First-principles data

When TaNb14Ge (P4/mmm) is calculated with r²SCAN, the intraband plasma frequency is 5.43 eV, the Fermi-surface rms average of vF is 4.10 ×10⁵ m/s, the ρλ is 7.29 ×10⁻¹⁶ Ω m², the lowest plasma frequency ωp is 5.38 eV, the plasma frequency along the direction where it is highest is 5.51 eV and the ρ0λ along the best axis is 7.01 ×10⁻¹⁶ Ω m².
When KInSb (C2/m) is calculated with r2SCAN+rVV10, the heat of formation is -0.49 eV atom⁻¹.
We ran r²SCAN on Mg3In4 (Cmmm) and found that its average volume per atom is 23.3 Å3/atom.
We ran r2SCAN+rVV10 on NaB6C6N12H30I (R-3) and found that its per-atom electron population of the occupied H(1s) states is 0.7, its centroid of the occupied H 1s PDOS (E_VBM = 0) is -4.86 eV, its per-atom electron population of the occupied I(5p) states is 5.6 and its centroid of the occupied I 5p PDOS (E_VBM = 0) is -0.21 eV.